Computed values

r²SCAN on r²SCAN+rVV10 geometries gives a free film of polar orthorhombic (Pmn21) HfO2 (with water at a chemical potential of -1.5 eV from a free molecule's energy at 0 K, from bulk and surface energies alone) (remark: the same calculation in r2SCAN+rVV10 missed its lab check; rough under about 2 nm) a thickness below which it is more stable than the monoclinic (P21/c) phase (at that phase's density) of 0.90 nm.